Calculated properties

| Compound | Case | Theory | Remark | Infrared intensity per cell for polarization perpendicular to the surface [km/mol] |
|---|---|---|---|---|
| (101) surface of α-cristobalite SiO2 with 4.9 Q³ silanols/nm² | band of the twist of CH2 bonded to two C (the lower in wavenumber of 2 such; one mode per cell) at the reacting site after the step Ru(chd)(CO)3 → Ru(chd)(CO)2* + CO (chd = 1,3-cyclohexadiene), 1.6 nm² cell | r2SCAN+rVV10 | not checked against measurements; the product may have lower forms | 4.6 |